Simulation summary

Task: estimate the DFT-PBEsol result for ZnHfO3 in R3c, rhombohedral (ε_[1-100] = +0.75%, uniaxial).
Answer: cell volume per atom 11.5 Å³ per atom

Q: What does SevenNet-0 (machine-learned potential) give for ReB3 in R-3m, rhombohedral (remark: doubtful: it relaxed to a cell whose proportions differ from the given one's by over 8%; without LO-TO splitting)?
A: The highest-frequency Γ mode without LO–TO splitting is 1171 cm^-1.

Task: estimate the r2SCAN0 result for Al3NPAs in P3m1.
Answer: theoretical band gap 1.16 eV

Q: What does DFT-PBEsol give for TlIrTe2 in P-3m1, trigonal?
A: The single-crystal elastic constant C13 is 36.63 GPa, the single-crystal elastic constant C33 is 70.83 GPa, the single-crystal elastic constant C44 is 21.64 GPa, the Poisson's ratio νH in the Hill approximation is 0.317, the isotropic aggregate VP is 2.950 km/s and the isotropic aggregate VS is 1.528 km/s.